compound  case  theory  remark  result
In2O3 (amorphous)  O atom (bonded to 3 In; 3.39 Å from the defect) at interstitial H (charge -1; as a hydroxyl; nearest metals In at 2.2 Å, In at 2.4 Å, In at 2.5 Å, In at 3.0 Å and In at 3.4 Å)  HSE06 on r2SCAN geometries  such values missed their lab check; a learned potential made the glass; it may ionize in a larger cell; metals trap two of the electrons, and in HSE06 such forms are almost never as stable as charge +1  ¹⁷O C_Q 4.24 MHz
InGaZnO4 (amorphous)  O atom (of a hydroxyl; neighbours Zn at 2.08 Å (which has 4 O), In at 2.22 Å (6 O), Zn at 2.26 Å (5 O); H at 0.969 Å; 0.97 Å from the defect) at interstitial H (charge -1; as a hydroxyl; nearest metals Zn at 2.4 Å, Zn at 2.5 Å, In at 2.6 Å, Zn at 3.0 Å and Ga at 3.4 Å)  HSE06 on r2SCAN geometries  such values missed their lab check; a learned potential made the glass; metals trap two of the electrons, and in HSE06 such forms are almost never as stable as charge +1  ¹⁷O C_Q -6.60 MHz; asymmetry parameter η of the electric field gradient tensor 0.57